[r2SCAN+rVV10] bare NiAl(110), surface Al atom (bonded to 6 Ni and 4 Al, and to Cl of the adsorbate; level with the adsorbate-free surface's top heavy atom) beside reacted SiMeCl3 (split into CH3Cl2Si (on Ni) and Cl (on Al and Ni)), coverage 1.08 per nm² (remark: other products may be lower): length of the shortest aluminum–nickel bond = 2.43 angstrom, length of the longest aluminum–nickel bond = 2.60 angstrom, minimum Al–Al bond length = 2.82 angstrom, longest Al–Al bond length = 2.96 angstrom, r(Al_surf–Cl_ads) = 2.32 angstrom